formula & space group & functional & modulus of rigidity (G) [GPa] & E [GPa] \\
\hline
Hf$_{6}$TcFe$_{5}$ & Immm, No. 71 & r2SCAN & 103 & 260 \\
Ruddlesden-Popper Ba2SnO4 & I4/mmm & r2SCAN & 56 & 144 \\
La2ZnPdO6 & P21/c & r2SCAN & 60 & 159 \\
HfCoSi & Pnma & r2SCAN & 106 & 265 \\
Tc2FeSi & Fm-3m & r2SCAN & 126 & 326 \\
Na$_{6}$OTe$_{2}$ & P-3m1, No. 164 & r2SCAN+rVV10 & 18 & 45 \\
ordered CdTe$_{0.2}$S$_{0.8}$ & P3m1, No. 156 & r2SCAN+rVV10 & 15 & 41 \\
Zr$_{3}$Co$_{8}$Cu & R3m, No. 160 & r2SCAN & 38 & 106 \\